[r2SCAN] A15 Nb₃Si [Pm3̄n]: theoretical band gap Eg = 0.00 eV [measured: band gap = 0 eV (A15, a metal, no gap)]
[SOGGA] MoCl₆ [P3̄1m], at 2 gigapascals: theoretical band gap Eg = 0.92 eV
[vdW-DF2] Al3NP2 [Imm2]: theoretical band gap Eg = 0.98 eV
[DD-RSH-CAM] AlB₃N₄ [P4̄3m], -1.5% strain along the [110] axis, no transverse cell relaxation: theoretical band gap Eg = 5.73 eV
[HSE06] SrCaLa₄C₂Sn₂ [I4/mmm]: theoretical band gap Eg = 0.00 eV
[PBE0+SOC] InCdGaF₆ [P312]: theoretical band gap Eg = 4.41 eV
[r2SCAN0] Ca2ZrTiO6 [C2/m]: theoretical band gap Eg = 5.49 eV
[LDA] Cr3Si [Fm-3m], +1.6% uniaxial strain along [001]: theoretical band gap Eg = 0.00 eV [measured: unstrained Cr3Si (A15, Pm-3n): band gap = 0 eV (metallic, no gap)]
[PBEsol] ErPtSb [F4̄3m]: theoretical band gap Eg = 0.00 eV
[HSE06] MgScCu₂ [P6₃/mmc]: theoretical band gap Eg = 0.00 eV
[HSE06] K₃ClBr₂ [P3̄m1], at 1 gigapascals: theoretical band gap Eg = 5.88 eV
[r2SCAN] MgCuInTe₂S [Cm]: theoretical band gap Eg = 0.19 eV